When a surface Ti atom (bonded to 5 O, and to C of the adsorbate; 1.5 Å below the adsorbate-free surface's top heavy atom) beside intact adsorbed 1,3-dimethylimidazol-2-ylidene on (001)-oriented anatase TiO2 after surface hydroxylation (4.7 × 10¹⁴ terminal OH groups/cm²) (coverage 0.78 per nm²) is calculated with r²SCAN ΔSCF on r²SCAN+rVV10 geometries (remark: the real surface's full reconstruction is left out; its calibration, in a metal, may not carry over; at best metastable, as a reacted form is lower; less sure for a transition metal in a compound), the EB(Ti 2p3/2) (adsorbate-free surface E_vac = 0, calibrated to one experimental line) is 463.32 eV.